Calculated properties

| crystal | space group | theory | result |
|---|---|---|---|
| SrAuF₄ | #140 | r2SCAN meta-GGA | ΔE to next VB (same spin) 0.00 eV |
| HgCd4Po5 | R3m | r²SCAN+rVV10 | αs (opaque sample) 66 %; luminous transmittance of a 10 nm thick film 37 %; spectral width of the hyperbolic regime 0.00 eV; mean ε2 over 800–2500 nm (interband only, no Drude term) 4.0 |